First-principles data

the reaction IrCl(CO)3* → Ir(CO)3* + Cl* on Al/Ir-terminated IrAl(110) precovered with 5.9 Cl per nm², 1.02 nm² cell by optB88-vdW//rev-vdW-DF2 (remark: the same calculation in rev-vdW-DF2 missed its lab check on clean surfaces' barriers; the layer rearranges into a higher form than its reference, and a lower one may exist; an adsorbed state may be short-lived; the barrier may be far too high, as the top wasn't joined to the reactant; no saddle, as the path falls straight to the products) -> forward barrier on the proposed reaction coordinate, measured from the adsorbed reactant 0.62 eV
Ta(CH3)3Cl2* → Ta(CH3)3Cl* + Cl* on Si-terminated TaSi2(10-12) with 11.8 Si/nm² preadsorbed, 1.53 nm² cell by optB88-vdW//rev-vdW-DF2 (remark: the same calculation in rev-vdW-DF2 missed its lab check on clean surfaces' barriers; no saddle, as the path falls straight to the products; the top lies below the separated reactants or products) -> forward barrier on the proposed reaction coordinate, measured from the adsorbed reactant -0.01 eV, highest energy on the proposed pathway, relative to the vapor-phase reactant -0.89 eV
dissociation of adsorbed SiClI into adsorbed SiI and Cl on the Si/Ti-terminated Ti5Si3(0001) surface by RPBE//rev-vdW-DF2 (remark: the program warned about an electronic state; no saddle, and the path may rise further) -> forward barrier on the proposed reaction coordinate, measured from the adsorbed reactant 0.24 eV
IrCl3* scission to IrCl2* + Cl* on Si-terminated IrSi (011) (axis convention b < a < c) precovered by 7.6 Si nm⁻², 1.57 nm² cell by RPBE//rev-vdW-DF2 (remark: an adsorbed state may be short-lived; it may split as it lands; no saddle, as the path falls straight to the products; the top lies below the separated reactants or products) -> forward barrier on the proposed reaction coordinate, measured from the adsorbed reactant -0.15 eV
the reaction AlH(CH3)I* → Al(CH3)I* + H* on Al/Cu-terminated η2-CuAl(001) (axes b < c < a) by r²SCAN+rVV10//rev-vdW-DF2 (remark: the same calculation in rev-vdW-DF2 missed its lab check; no saddle was found on the path) -> forward barrier on the proposed reaction coordinate, measured from the adsorbed reactant 0.72 eV, highest energy on the proposed pathway, relative to the vapor-phase reactant -1.63 eV
Zn–I bond scission of ZnI* to Zn* + I* over Cu(111) by RPBE//rev-vdW-DF2 (remark: an adsorbate has partly split; no saddle was found on the path) -> forward barrier on the proposed reaction coordinate, measured from the adsorbed reactant 0.00 eV
reaction Ru(PhEt)(chd)* → Ru(PhEt)* + chd* on Ru(10-15) precovered with 5.9 CO per nm², 1.69 nm² cell, PhEt: ethylbenzene, chd: 1,3-cyclohexadiene by rev-vdW-DF2 (remark: this method missed its lab check on clean surfaces' barriers; a bond is so stretched that an adsorbate may be little more than its pieces; an adsorbate's ring lies on the surface, and has nearly left its metal; the barrier may be far too high, as the path may not begin at the reactant's lowest pose; the barrier may be far too high, as the top wasn't joined to the reactant; no saddle, as the path falls straight to the products) -> forward barrier on the proposed reaction coordinate, measured from the adsorbed reactant 0.68 eV
the reaction O3* → O2* + O* on Ir(211) precovered with 9.1 O per nm², 1.09 nm² cell by r²SCAN+rVV10//rev-vdW-DF2 (remark: the same calculation in rev-vdW-DF2 missed its lab check on clean surfaces' barriers; the layer rearranges into a higher form than its reference, and a lower one may exist; an adsorbed state may be short-lived; it may split as it lands; the layer has a lower arrangement that the search missed; the search may have missed a lower arrangement of the layer; no saddle, as the path falls straight to the products) -> forward barrier on the proposed reaction coordinate, measured from the adsorbed reactant 0.20 eV
the reaction Si2H6* → 2 SiH3* on Si-terminated NiSi2(111) precovered with 5.2 CH2CHCH2 per nm², 1.15 nm² cell by optB88-vdW//rev-vdW-DF2 (remark: the same calculation in rev-vdW-DF2 missed its lab check on clean surfaces' barriers; the surface itself rearranges; the layer rearranges into a lower form than its reference; the layer has a lower arrangement that the search missed; counts from the reactant's rearranged layer; the search may have missed a lower arrangement of the layer; no saddle, and the path may rise further) -> forward barrier on the proposed reaction coordinate, measured from the adsorbed reactant 2.90 eV
elementary step O2* → 2 O* on HfN(100) with mixed Hf/N termination by RPBE//rev-vdW-DF2 (remark: no saddle was found on the path) -> forward barrier on the proposed reaction coordinate, measured from the adsorbed reactant 0.00 eV, highest energy on the proposed pathway, relative to the vapor-phase reactant -3.60 eV
RhCl(CO)2* → Rh(CO)2* + Cl* on Rh(211) precovered with 3.7 Si/nm², 1.07 nm² cell by r²SCAN+rVV10//rev-vdW-DF2 (remark: the same calculation in rev-vdW-DF2 missed its lab check on clean surfaces' barriers; a bond is so stretched that an adsorbate may be little more than its pieces; a ligand is bound by another atom than usual; an adsorbed state may be short-lived; it may split as it lands; no saddle, as the path falls straight to the products; the slab's lower magnetic state isn't used; the top lies below the separated reactants or products) -> forward barrier on the proposed reaction coordinate, measured from the adsorbed reactant -0.06 eV
the reaction BBr2* → BBr* + Br* on Mo(111) by RPBE//rev-vdW-DF2 (remark: no saddle was found on the path; a reactant or product has no intact minimum; further bonds break past the saddle) -> forward barrier on the proposed reaction coordinate, measured from the adsorbed reactant 0.00 eV